Computed values

hexagonal HfRe$_{2}$ [P6$_{3}$/mmc] was studied in DFT (r2SCAN), where its plasmonic figure of merit −ε′/ε″ at 800 nm equals 0.00, its R at 800 nm equals 60 % and its T$_{vis}$ (daylight, 10 nm thick film) equals 14 %.